First-principles data

MgPt5P (#123) was studied in r2SCAN meta-GGA, where its volume equals 15.2 Å³/atom.